First-principles data

r2SCAN+rVV10 gives an unsupported (100) nanosheet comprising 7 cationic layers of m-HfO<sub>2</sub> (P21/c) (no adsorbates) (remark: not checked against measurements) a surface energy (mean of both faces) of 2.43 J/m², an energy relative to the bulk monoclinic (P21/c) phase of 589.1 meV per cation and a magnitude of the difference between its faces' vacuum levels of 0.23 eV. LDA on r2SCAN+rVV10 geometries gives a substrate-free Hf<sub>0.5</sub>Zr<sub>0.5</sub>O<sub>2</sub> film with a thickness of 5 cation layers, cut parallel to the (111) plane of the polar Pca21 crystal (polar axis c, Hf and Zr in alternate planes, in-plane lattice relaxed, with areas as cut, with 1 × (OH⁻ added on the positive face and H⁺ added on the negative face) per 45 Å² cell) (remark: not checked against measurements) a surface energy (mean of both faces, relative to the crystal and free H2O at 0 K) of 0.99 J/m², an energy relative to the bulk monoclinic (P21/c) phase and free H2O at 0 K of 324.3 meV per cation, an energy of the crystal that it was cut from relative to the bulk monoclinic (P21/c) phase of 43.3 meV per cation and an energy change from the bare film (per pair of charges put on the faces, taking up H2O, negative if favorable) of -2.937 eV. LDA on r2SCAN+rVV10 geometries predicts that a free-standing (101) film of 8 cation layers cut from polar orthorhombic (Pca21) ZrO2 (polar axis c, at +3% biaxial strain, with 1 × (OH⁻ added on the positive face and H⁺ added on the negative face) per 39 Å² cell) (remark: not checked against measurements) has a surface energy (mean of both faces, relative to the equally strained crystal and free H2O at 0 K) of 1.25 J/m², an energy relative to the bulk monoclinic (P21/c) phase without strain and free H2O at 0 K of 522.2 meV per cation, an energy of the equally strained crystal that it was cut from relative to the bulk monoclinic (P21/c) phase without strain of 140.1 meV per cation and an energy change from the bare film (per pair of charges put on the faces, taking up H2O, negative if favorable) of -2.189 eV.